When ordered Ba0.5Ca0.5Te2 (space group #125) is calculated with PET-MAD-S 1.6 (machine-learned potential), the Voigt–Reuss–Hill shear modulus is 19.35 GPa, the E_VRH is 48.72 GPa, the C11 is 54.35 GPa, the C12 is 36.21 GPa, the C13 is 17.34 GPa and the C33 is 54.87 GPa.

When CaAgF4 (space group #88) is calculated with SevenNet-0+D3(BJ) (machine-learned potential), the Voigt–Reuss–Hill shear modulus is 16.00 GPa, the E_VRH is 43.78 GPa, the C11 is 110.2 GPa, the C12 is 84.18 GPa, the C13 is 36.37 GPa and the C33 is 47.47 GPa.

We ran MACE-MPA-0+D3(BJ) (machine-learned potential) on ThOI2 (space group #160) and found that its Voigt–Reuss–Hill shear modulus is 23.10 GPa, its E_VRH is 59.91 GPa, its C11 is 122.8 GPa, its C12 is 68.22 GPa, its C13 is 13.59 GPa and its C33 is 59.52 GPa.

When HfCoSi3 (space group #65) is calculated with PET-OMat-S (machine-learned potential), the Voigt–Reuss–Hill shear modulus is 87.23 GPa, the E_VRH is 219.5 GPa, the ν (Hill average) is 0.258, the polycrystalline longitudinal sound velocity is 6.096 km/s, the transverse acoustic velocity vT in polycrystalline form is 3.481 km/s and the Debye temperature from elastic constants is 468.6 K.

When La2PuB6C3 (space group R-3m) is calculated with PET-OMat-S (machine-learned potential) (remark: not the ground state), the Voigt–Reuss–Hill shear modulus is 97.88 GPa, the E_VRH is 240.3 GPa, the C11 is 340.9 GPa, the C12 is 69.49 GPa, the C13 is 69.66 GPa and the C33 is 239.7 GPa.

We ran PET-MAD-S 1.6 (machine-learned potential) on Ba2Mg2Au2Si3Ge (space group C2) and found that its Voigt–Reuss–Hill shear modulus is 42.64 GPa, its E_VRH is 104.0 GPa, its largest normal-mode wavenumber at the simulation cell's Brillouin-zone center is 349.0 cm^-1, its mixing enthalpy with respect to I-4m2 BaMgAuSi2 and I-4m2 BaMgAuGe2 is -0.463 meV/atom, its ν (Hill average) is 0.219 and its polycrystalline longitudinal sound velocity is 4.264 km/s.

We ran SevenNet-0 (machine-learned potential) on Li2BaSrP2 (space group C2/m) and found that its Voigt–Reuss–Hill shear modulus is 21.84 GPa, its E_VRH is 56.72 GPa, its C11 is 86.87 GPa, its C12 is 29.91 GPa, its C13 is 34.30 GPa and its C33 is 57.53 GPa.

We ran GGA-PBEsol on SrPbTe2 (space group #162) and found that its Voigt–Reuss–Hill shear modulus is 18.49 GPa, its E_VRH is 47.92 GPa, its mixing enthalpy with respect to P63/mmc SrTe and P63/mmc PbTe is 2.177 meV/atom, its ν (Hill average) is 0.296, its polycrystalline longitudinal sound velocity is 3.141 km/s and its transverse acoustic velocity vT in polycrystalline form is 1.691 km/s.